DFT results

crystal, symmetry, system, theory, integrated spin density summed over all Hf sites [electrons], integrated spin density summed over all O sites [electrons], integrated spin density summed over all Si sites [electrons]
monoclinic HfO2, P21/c, "Si on Hf's site, charge +1, spin 1/2, about C1 symmetry", DD-PBE0 on HSE06 geometries, -0.02, 1.03, -0.01
HfSiO4, I41/amd, "vacancy of Hf next to a vacancy of O, charge -3, spin 1/2, about Cs symmetry", PBEsol on HSE06 geometries, 0.07, 0.33, 0.59